Computed values

O (P4_2/mnm, No. 136), at 2 GPa; sX-LDA; extinction coefficient at 589 nm: 0.000; extinction coefficient at 193 nm: 0.000